Calculated properties

Q: What does r2SCAN give for BaRh₂In in No. 194?
A: The reflectance dip wavelength is 650 nm and the R_min at the reflectivity dip is 43 %.

Q: What does r2SCAN give for MnCo₂ in No. 63?
A: The reflectance dip wavelength is 460 nm and the R_min at the reflectivity dip is 51 %.

Q: What does r2SCAN give for MgRh₂Ge in No. 123?
A: The reflectance dip wavelength is 610 nm and the R_min at the reflectivity dip is 48 %.

Q: What does r2SCAN give for Ba₃Ir₄Ga₄ in No. 217?
A: The reflectance dip wavelength is 470 nm and the R_min at the reflectivity dip is 29 %.

Task: estimate the r2SCAN result for pyrochlore Bi₂Rh₂O₇.
Answer: reflectance dip wavelength 650 nm and R_min at the reflectivity dip 13 %

Q: What does r2SCAN give for ordered Mg₀.₇₅Zn₀.₂₅Zr₃ in No. 123?
A: The reflectance dip wavelength is 440 nm and the R_min at the reflectivity dip is 51 %.

Task: estimate the r2SCAN result for Sr₂Al₃Ge in No. 25.
Answer: reflectance dip wavelength 480 nm and R_min at the reflectivity dip 40 %

Q: What does r2SCAN give for BaIrSn₅ in No. 123?
A: The reflectance dip wavelength is 390 nm and the R_min at the reflectivity dip is 56 %.

Task: estimate the r2SCAN result for La₂CuS₄ in No. 11.
Answer: reflectance dip wavelength 640 nm and R_min at the reflectivity dip 22 %

Q: What does r2SCAN give for SrMg₂Au in No. 63?
A: The reflectance dip wavelength is 560 nm and the R_min at the reflectivity dip is 54 %.

Task: estimate the r2SCAN result for Cr₅Rh in No. 123.
Answer: reflectance dip wavelength 430 nm and R_min at the reflectivity dip 52 %

Task: estimate the r2SCAN result for ordered Ag₂Te₀.₅Se₀.₅ in No. 38.
Answer: reflectance dip wavelength 560 nm and R_min at the reflectivity dip 31 %

Q: What does r2SCAN give for Fe₅Co₂ in No. 166?
A: The reflectance dip wavelength is 420 nm and the R_min at the reflectivity dip is 51 %.

Task: estimate the r2SCAN result for Sc2Pt3Cu4 in C2/m.
Answer: reflectance dip wavelength 560 nm and R_min at the reflectivity dip 46 %

Task: estimate the r2SCAN result for YPt3 in P63/mmc.
Answer: reflectance dip wavelength 670 nm and R_min at the reflectivity dip 46 %

Q: What does r2SCAN give for LaTiNbIr₂ in No. 119?
A: The reflectance dip wavelength is 420 nm and the R_min at the reflectivity dip is 41 %.